| Compound | Space group | Theory | Mean separation ⟨d⟩ between molybdenum and its 12 closest neighbors [Å] |
|---|---|---|---|
| MoWRh4Cu2 | Cmmm | DFT-r2SCAN | 2.683 |